First-principles data

IrNi$_{11}$ (#189) | BEEF-vdW | magnetic moment per atom 0.67 Bohr magnetons per atom
RbNa$_2$P (#59) | HSE06 | formation energy from the elements -0.31 eV/atom
MnRh$_2$Ge$_4$ (#123) | r²SCAN | elastic stiffness c33 246.0 GPa | elastic stiffness c44 23.89 GPa | ν$_H$ 0.410 | polycrystalline P-wave velocity 4.865 km s⁻¹ | transverse elastic wave velocity in the polycrystal 1.903 km s⁻¹ | Debye temperature from elastic wave velocities 261.6 K
CaMg$_3$Ge$_8$O$_{20}$ (#6) | r²SCAN | median energy of optical transitions 11.08 eV
InGeS$_3$ (#12), at 0.5 GPa | mBJ (remark: doubtful) | hole effective mass (harmonic mean over directions) 1.109 m₀
Sn$_2$GeTeSe$_3$ (#1), P1 order with 46% unlike pairs | r²SCAN | V/N 27.9 Å^3/atom
Sc$_4$AuAg$_2$Al (#166), on the lattice of Sc4AuAg2In | r²SCAN | average distance from each atom to its closest neighbor 2.916 angstrom | average distance from the Al site to its 14 nearest neighbors 3.155 angstrom
C$_4$OS$_5$ (#7), at 8 GPa | rVV10 (remark: doubtful) | effective mass of electrons 1.55 m₀